{"formula": "CoScP", "sg": "Pnma", "case": "neutral H_i defect, 24-atom cell", "xc": "vdW-DF3-opt1", "average DOS within approximately ±0.4 eV of the Fermi level [states/eV per atom]": 0.650}
{"formula": "Ba3Hf2InO9", "sg": "P-3m1", "case": "Ca substituting for Ba (site 1 of 2), 1 in 6", "xc": "SCAN+rVV10", "average DOS within approximately ±0.4 eV of the Fermi level [states/eV per atom]": 0.755}
{"formula": "Mg2GaAl2", "sg": "P2/m", "case": "(001) surface, 20.7 Å film", "xc": "HSE", "average DOS within approximately ±0.2 eV of the Fermi level [states/eV per atom]": 0.345}
{"formula": "In2AsSb", "sg": "P1", "case": "Ge_Sb defect (site 1 of 2), 1 in 8", "xc": "TM", "computed gap between the highest occupied and lowest unoccupied levels [eV]": 0.000}
{"formula": "TiW2NbSe8", "sg": "P-6m2", "case": "neutral Ti-on-W antisite, 36-atom cell, from the pure elements", "xc": "optB88-vdW", "remark": "doubtful: it includes the strain energy of another functional's geometry", "defect formation energy [eV]": -1.0}
{"formula": "V5MnRu4", "sg": "P4/mmm", "case": "(101) surface, 11.5 Å film", "xc": "SevenNet-0 (machine-learned potential)", "γ_surf [J/m2]": 3.0}
{"formula": "Ni3Ge4", "sg": "C2/m", "case": "(001) surface, 9.3 Å film", "xc": "LDA", "remark": "doubtful: it includes the strain energy of another functional's geometry", "γ_surf [J/m2]": 1.5}
{"formula": "WTa7", "sg": "P-4m2", "xc": "MS-B86bl", "atomic volume [Å3/atom]": 18}
{"formula": "Cd2ZnSe3", "sg": "Imm2", "case": "Au substituting for Cd, 1 in 10", "xc": "GGA-PBEsol", "energy of substitution [eV]": 2.0}
{"formula": "lutetium orthovanadate", "sg": "C2/c", "case": "Fe_V defect, 1 in 4", "xc": "HSE", "lattice constant a [Å]": 4.970, "lattice constant c [Å]": 11.04, "average nearest-neighbor distance at the 4-coordinate dopant site [Å]": 1.706, "relative variation of the volume per atom [%]": -0.168}
{"formula": "Cu3AgSr2P4", "sg": "C222", "xc": "HSE", "average DOS within approximately ±0.4 eV of the Fermi level [states/eV per atom]": 0.262}
{"formula": "RhAsS", "sg": "Pca21", "case": "(010) surface, 5.8 Å film", "xc": "GGA-PBEsol", "γ_surf [J/m2]": 1.5}
{"formula": "RhV7", "sg": "Im-3m", "case": "neutral vanadium antisite on the Rh site, 32-atom cell", "xc": "HSE", "average DOS within approximately ±0.4 eV of the Fermi level [states/eV per atom]": 0.972}
{"formula": "Ti3InN", "sg": "Pm-3m", "case": "Al substituting for In, 1 in 8", "xc": "r²SCAN+rVV10", "energy of substitution [eV]": -0.4}
{"formula": "In3Y6O2", "sg": "I4/mmm", "xc": "MS1", "remark": "doubtful: it includes the strain energy of another functional's geometry", "heat of formation [eV/atom]": -1.4}
{"formula": "KAs", "sg": "P212121", "case": "(001) surface, 11.5 Å film", "xc": "GGA-PBEsol", "EA [eV]": 1.1}
{"formula": "RuTiSr2O6", "sg": "Fm-3m", "xc": "PBEsol+SOC", "magnetization M [μB per atom]": 0.2}
{"formula": "MnCa2SbO6", "sg": "C2/m", "xc": "GGA-PBEsol", "remark": "not the ground state", "computed gap between the highest occupied and lowest unoccupied levels [eV]": 0.229}
{"formula": "Ti2WZr2C5", "sg": "R3m", "case": "Ta_Zr defect (site 1 of 2), 1 in 8", "xc": "r²SCAN", "lattice constant a [Å]": 3.164, "lattice constant c [Å]": 38.72, "average nearest-neighbor distance at the 6-coordinate dopant site [Å]": 2.240, "relative variation of the volume per atom [%]": -0.910}
{"formula": "Sn2Ta", "sg": "Fddd", "case": "(010) surface, 9.8 Å film", "xc": "HSE", "remark": "doubtful: it includes the strain energy of another functional's geometry", "γ_surf [J/m2]": 1.3}
{"formula": "AlMn2O6", "sg": "P-31m", "case": "(10-10) surface, 8.1 Å film", "xc": "GGA-PBEsol", "average DOS within approximately ±0.2 eV of the Fermi level [states/eV per atom]": 0.325, "degree of spin polarisation around E_F [%]": 95.01, "maximum site-projected spin moment [μ_B]": 2.337}
{"formula": "Ga4NAs2Sb", "sg": "I-4", "case": "O_N defect, 1 in 4", "xc": "HSE", "remark": "doubtful: it includes the strain energy of another functional's geometry", "energy of substitution [eV]": -1.4}
{"formula": "ScAu4", "sg": "C2/m", "case": "neutral Au vacancy, 30-atom cell", "xc": "r²SCAN", "average outward relaxation of the first-neighbor shell around the defect [Å]": -0.054, "maximum host-atom displacement Δr_max [Å]": 0.085}
{"formula": "AlIn2As3", "sg": "Cmc21", "case": "(110) surface, 12.4 Å film", "xc": "N12-SX", "VBM depth below vacuum [eV]": 5.4}
{"formula": "Zn3Ru", "sg": "I4/mmm", "xc": "LDA", "average DOS within approximately ±0.2 eV of the Fermi level [states/eV per atom]": 0.474}
{"formula": "PdSeS", "sg": "P3m1", "xc": "HSE06+D3(BJ)", "remark": "doubtful: it includes the strain energy of another functional's geometry", "enthalpy of mixing ΔH_mix from the P-3m1 end members PdSe2 and PdS2 [meV atom⁻¹]": 3.199}
{"formula": "TiTa3C4", "sg": "I4/mmm", "xc": "r²SCAN", "heat of formation [eV/atom]": -0.9}
{"formula": "lithium bismuthate", "sg": "R3c", "case": "W_Bi defect, 1 in 8", "xc": "r²SCAN+rVV10", "remark": "doubtful: it includes the strain energy of another functional's geometry", "energy of substitution [eV]": -5.7}
{"formula": "Ga2Ni8Sb", "sg": "C2/m", "case": "(001) surface, 16.4 Å film", "xc": "HSEsol", "remark": "doubtful: it includes the strain energy of another functional's geometry", "γ_surf [J/m2]": 2.2}
{"formula": "Li2TeS3", "sg": "P21/c", "case": "(001) surface, 7.7 Å film", "xc": "rMS-RPBEl", "VBM depth below vacuum [eV]": 5.5}
{"formula": "Ge8S3Se4Te", "sg": "Cm", "case": "Br substituting for Se (site 2 of 4), 1 in 12", "xc": "PET-OMAD-S (machine-learned potential)", "energy of substitution [eV]": 0.0}
{"formula": "Mg2BrI3", "sg": "Pm", "case": "neutral V_I defect (site 1 of 3), 24-atom cell, from the pure elements", "xc": "HSE06+D3(BJ)", "remark": "doubtful: it includes the strain energy of another functional's geometry", "defect formation energy [eV]": 4.2}